Calculations on Fe2NiW in P4/mmm, no. 123 with vdW-DF2 (remark: doubtful: it includes the strain energy of another functional's geometry) yield a mixing energy relative to Fe3W and Ni3W in the Pm-3m structure of -80.30 meV per atom.